amorphous gallium zinc oxide with an atomic Ga:Zn ratio of 2:1, O atom (bonded to 3 Ga; to 2 Ga without the defect; 2.96 Å from the defect) at an O vacancy holding two H (charge +2; as one H on metal and a hydroxyl; the missing O was bonded to 2 Ga and 1 Zn; nearest metals Zn at 1.7 Å, Ga at 1.8 Å, Ga at 3.1 Å, Ga at 3.3 Å and Ga at 3.3 Å) by LAK on r2SCAN geometries (remark: such values missed their lab check; a learned potential made the glass; includes a lasting rearrangement of the glass) => ¹⁷O quadrupolar coupling constant C_Q 4.94 MHz